Task: estimate the r²SCAN+rVV10 result for the reaction SiMe3(NEt2) → C7H18NSi* + H* (by C-H scission; SiMe3(NEt2) = (diethylamino)trimethylsilane) on Mo(110) (clean surface) (1.12 nm² supercell).
Answer: C–H separation at the saddle point for the bond that breaks 1.50 angstrom, lower bound on the imaginary frequency of the transition state 1085 cm-1 and ZPE correction to the transition-state energy, relative to the separated reactants -0.21 eV

Task: estimate the r²SCAN+rVV10 result for the reaction Mo(NMe2)4 → C8H23MoN4* + H* (by C-H scission, on the surface's metal atoms; Mo(NMe2)4 = tetrakis(dimethylamido)molybdenum) on bare TiN(100) (1.16 nm² cell) (remark: crowded by its periodic images).
Answer: C–H separation at the saddle point for the bond that breaks 1.37 angstrom, lower bound on the imaginary frequency of the transition state 687 cm-1 and ZPE correction to the transition-state energy, relative to the separated reactants 0.02 eV

Task: estimate the r²SCAN+rVV10 result for the reaction SiMe3(OMe) → C4H11OSi* + H* (by C-H scission; SiMe3(OMe) = methoxytrimethylsilane) on bare Ru(0001) (1.01 nm² cell).
Answer: C–H separation at the saddle point for the bond that breaks 1.46 angstrom, lower bound on the imaginary frequency of the transition state 899 cm-1 and ZPE correction to the transition-state energy, relative to the separated reactants -0.16 eV

Task: estimate the r²SCAN+rVV10 result for the reaction SiMe3(NMe2) → C5H14NSi* + H* (by C-H scission; SiMe3(NMe2) = (dimethylamino)trimethylsilane) on bare Cu(110) (1.08 nm² cell).
Answer: C–H separation at the saddle point for the bond that breaks 1.67 angstrom, lower bound on the imaginary frequency of the transition state 947 cm-1 and ZPE correction to the transition-state energy, relative to the separated reactants -0.15 eV

Task: estimate the r²SCAN+rVV10 result for the reaction Hthd → C11H19O2* + H* (in which further bonds part too; Hthd = 2,2,6,6-tetramethyl-3,5-heptanedione (enol)) on W(110) (clean surface) (1.48 nm² supercell).
Answer: C–H separation at the saddle point for the bond that breaks 1.53 angstrom, lower bound on the imaginary frequency of the transition state 1113 cm-1 and ZPE correction to the transition-state energy, relative to the separated reactants -0.29 eV